Simulation summary

At the LDA level, the anatase modification of TiO2 ((101) film at +2% biaxial strain, space group C2/m, the ideal anatase cell's axes, single domain at 0 K and fixed strain) (remark: the same calculation in r2SCAN+rVV10 missed its lab check) shows an out-of-plane dielectric constant between fields of ±1 MV/cm of 42.2, an electric-field-induced polarisation normal to the film plane at 1 MV/cm of 3.65 μC/cm² and a capacitive energy density at 1 MV/cm (E ⊥ film plane) of 1.81 J/cm³.